Computed values

| Crystal | Space group | System | Functional | Result |
|---|---|---|---|---|
| 10H-ZnS | P63mc | -1.5% biaxial strain in the (11-20) plane | MACE-MPA-0 (machine-learned potential) | strain-induced change in total energy 3.486 meV/atom; mean in-plane stress σ_∥ (positive = tensile) -1.844 GPa |
| ordered Ge0.625Si0.375 | R3m | +2.4% [11-20] uniaxial strain | PET-OMAD-S (machine-learned potential) | strain-induced change in total energy 4.128 meV/atom; uniaxial stress (tension positive) 2.529 GPa |
| AlSiP | P3m1 | -3% uniaxial strain along [0001] | DFT (LDA) | strain-induced change in total energy 9.309 meV/atom; uniaxial stress (tension positive) -4.944 GPa |
| CaSnTe2 | P4/mmm | biaxially strained by -1.5% in the (001) plane | SOGGA11 | strain-induced change in total energy 6.820 meV/atom; mean in-plane stress σ_∥ (positive = tensile) -2.191 GPa |
| Al2NP | Cm | -2% [100] uniaxial strain | DFT-PBEsol | strain-induced change in total energy 3.825 meV/atom; uniaxial stress (tension positive) -4.135 GPa |
| KLiO | Cmce | +1.5% [100]/[010] shear strain | PET-OMAD-S+D3(BJ) (machine-learned potential) | strain-induced change in total energy 0.038 meV/atom; tangential stress 0.080 GPa |
| tetragonal zircon BiVO4 | I41/amd | +1.6% uniaxial strain along [100] | DFT-r2SCAN | strain-induced change in total energy 1.886 meV/atom; uniaxial stress (tension positive) 2.545 GPa |
| Sc2AlN3 | P-3m1 | biaxially strained by -0.5% in the (0001) plane | DFT-r2SCAN | strain-induced change in total energy 1.019 meV/atom; mean in-plane stress σ_∥ (positive = tensile) -2.810 GPa |
| ordered Si0.5Ge0.5 | P4322 | -1.2% [001] uniaxial strain | Tersoff (force field) | strain-induced change in total energy 1.021 meV/atom; uniaxial stress (tension positive) -1.271 GPa |
| Ba2CuAu | P63/mmc | uniaxially strained by +1.5% along [1-100], zero transverse strain | CHGNet 0.3.0 (machine-learned potential) | strain-induced change in total energy 0.757 meV/atom; uniaxial stress (tension positive) 0.402 GPa |
| Cu2CdGeTe4 | I-42m | -1.6% uniaxial strain along [001] | DFT-PBEsol | strain-induced change in total energy 0.801 meV/atom; uniaxial stress (tension positive) -0.563 GPa |
| ordered Hg0.4Cd0.6S0.8Se0.2 | R3m | biaxially strained by +3% in the (0001) plane | DFT-PBEsol | strain-induced change in total energy 12.94 meV/atom; mean in-plane stress σ_∥ (positive = tensile) 2.662 GPa |
| GeSb2Se2Te2 | R-3m | -2% biaxial strain in the (10-10) plane | PET-OMat-S (machine-learned potential) | strain-induced change in total energy 4.219 meV/atom; mean in-plane stress σ_∥ (positive = tensile) -1.201 GPa |
| Ga7N2P2As3 | R3m | +0.75% biaxial strain in the (0001) plane | DFT-PBEsol | strain-induced change in total energy 1.138 meV/atom; mean in-plane stress σ_∥ (positive = tensile) 1.279 GPa |
| GaB2N2P | I-4m2 | biaxially strained by -1.5% in the (110) plane | DFT-r2SCAN | strain-induced change in total energy 6.450 meV/atom; mean in-plane stress σ_∥ (positive = tensile) -7.032 GPa |
| Cd5Se3Te2 | R3m | +0.75% uniaxial strain along [0001] | bond-order (force field) | strain-induced change in total energy 0.313 meV/atom; uniaxial stress (tension positive) 0.441 GPa |